Computed values

With r²SCAN+rVV10, we obtain for Zn substituting for Al at the coincidence interface of Al-terminated θ-CuAl2(001) with two sheets of graphene (one solute atom per 1.08 nm², matched at 3:20 surface cells, rotated by 15°, graphene strained by 3.5% and -0.4%) (remark: not checked against measurements; an idealized interface, with no sites tried inside the graphene) a bulk-to-free-surface segregation energy of a substitutional solute, bulk CuAl2 to CuAl2 fracture surface (negative ⇒ segregation favoured) of -0.21 eV.
With G₀W₀@r²SCAN + r²SCAN relaxation energies, we obtain for bromine incorporated on the oxygen sublattice (Br(O)) in wurtzite beryllium oxide (P63mc) (remark: a charge may not be stable; the host's gap may be too narrow; the carriers probably lie mostly on the host's atoms; not converged with the cell's size; not checked against measurements) a trap level Et − Ev (0/−1) of 9.23 eV.
Calculations on In2SSe (GaSe structure) bilayer, AbbA BaaB, layers ordered Se-In-In-S then S-In-In-Se going up (bottom-up stacking notation, uppercase anions) with rev-vdW-DF2 (remark: not checked against measurements) yield a frequency of the shearing vibration between rigid layers of 14.0 1/cm and a rigid-layer breathing mode frequency of 26.0 1/cm.
Calculations on F on N's site next to S on N's site in wurtzite GaN (P63mc) (net spin 0 μB at charge +3 and 1 μB at charge +2, in a metastable form at charge +3) with HISS (remark: one charge is never the lowest (negative U); the pair isn't bound at some charges; one vibration describes it poorly; from an extrapolated curve; such barriers missed their lab check, and real ones can be far lower) yield a classical activation energy for electron capture at charge +3, from the CC diagram of 0.00 eV, an activation barrier for capture of an electron at charge +3, Marcus model of 0.00 eV and a Marcus barrier for valence-band hole capture by the +2 charge state of 0.17 eV.